| Compound | Space group | Case | lab value | Functional | Result |
|---|---|---|---|---|---|
| beta-Ga2O3 | C2/m | on the r2SCAN structure | smallest direct gap = 4.9 eV (β, ARPES) | PBEsol-1/2 | theoretical smallest direct band-gap energy Eg,dir 4.68 eV |
| CoP | Pnma | - | formation enthalpy = -146 kJ/mol (298 K) | PBE0 | heat of formation -0.36 eV atom⁻¹ |